Computed values

CaLa3Rh4O14 (R-3m) / r2SCAN / calculated band gap Eg: 0.00 eV
rhombohedral Bi6O12Po (R-3) / HSE06 / calculated band gap Eg: 2.16 eV